Calculated properties

Co5PdNi6 (space group Cmmm)
functional: HSE06
magnetic moment: 1.26 μB/atom

Co2Ni (space group I41/amd)
functional: r²SCAN
magnetic moment: 1.46 μB/atom

RuAgCu2, (11-20)-cut slab, thickness: approx. 8 Å
functional: HSE06
magnetic moment: 0.36 μB/atom

CuZrF6 (space group C2/m), (100) surface, 8.6 Å film
functional: PBEsol
magnetic moment: 0.12 μB/atom